DFT results

r2SCAN+rVV10 gives Tl3OsCl7 (Cm) an electron mass (along b) of 2.5 m_e and an electron mass (at 13° from the normal to the ab plane) of 3.4 m_e. r2SCAN+rVV10 gives SrU2S6 (P-31m) an electron mass (in the ab plane) of 16 m_e and an electron mass (along c) of 16 m_e. r2SCAN+rVV10 predicts that the strontium tin iodide Sr₂SnI₆ (C2/m, #12) has an electron mass (along b) of 0.27 m_e, an electron mass (at 3° from the normal to the ab plane) of 2.3 m_e and an electron mass (at 3° from a) of 16 m_e. r2SCAN+U gives Sr₂FeTeO₆ (P-1, #2) an electron mass (at 12° from a) of 0.40 m_e, an electron mass (at 22° from [01−1]) of 0.45 m_e and an electron mass (at 17° from the normal to the ab plane) of 0.47 m_e. r²SCAN predicts that BaSi(PO₄)₂ (R-3m, #166) has an electron mass (in the ab plane) of 0.78 m_e and an electron mass (along c) of 0.57 m_e. r2SCAN+rVV10 gives C₉H₁₅NOS (P-1, #2) an electron mass (at 27° from [1−10]) of 1.4 m_e, an electron mass (at 9° from [01−1]) of 2.8 m_e and an electron mass (at 11° from the normal to the bc plane) of 4.0 m_e. r2SCAN+rVV10 predicts that the sodium uranium plutonium selenide Na₂UPu₂Se₆ (C2/m, #12) has an electron mass (along b) of 4.7 m_e, an electron mass (at 5° from a) of 7.1 m_e and an electron mass (at 5° from the normal to the ab plane) of 37 m_e. r²SCAN predicts that GdYCu₂O₂S₂ (P4mm, #99) has an electron mass (in the ab plane) of 0.34 m_e and an electron mass (along c) of 0.62 m_e. r2SCAN+rVV10 predicts that SO₂ClF (Pca2₁, #29) has an electron mass (along a) of 1.2 m_e, an electron mass (along c) of 1.4 m_e and an electron mass (along b) of 2.6 m_e. r2SCAN+U predicts that the tantalum molybdenum oxide TaMoO₅ (C2/c, #15) has an electron mass (normal to the bc plane) of 0.33 m_e, an electron mass (along b) of 0.98 m_e and an electron mass (along c) of 2.4 m_e. r2SCAN+U predicts that LaCuMgFeO₆ (Pc, #7) has an electron mass (at 24° from [101]) of 0.70 m_e, an electron mass (along b) of 1.7 m_e and an electron mass (at 13° from [10−1]) of 2.4 m_e. r2SCAN+rVV10 gives C₇H₇NO₃ (P-1, #2) an electron mass (at 26° from the normal to the bc plane) of 1.2 m_e, an electron mass (at 13° from [110]) of 3.1 m_e and an electron mass (at 8° from the normal to the ab plane) of 32 m_e. r²SCAN gives the potassium mercury fluoride K₂HgF₆ (P-3m1, #164) an electron mass (in the ab plane) of 2.8 m_e. r2SCAN+rVV10 predicts that Bi(HSeO₃)(SeO₃) (Cc, #9) has an electron mass (along b) of 1.2 m_e, an electron mass (at 9° from the normal to the bc plane) of 1.4 m_e and an electron mass (at 9° from c) of 3.2 m_e. r²SCAN predicts that NaNdGa4S8 (Fddd) has an electron mass (along b) of 0.60 m_e, an electron mass (along a) of 0.61 m_e and an electron mass (along c) of 1.1 m_e. r²SCAN predicts that the zinc iron selenide Zn₄FeSe₅ (R3m, #160) has an electron mass (in the ab plane) of 9.3 m_e.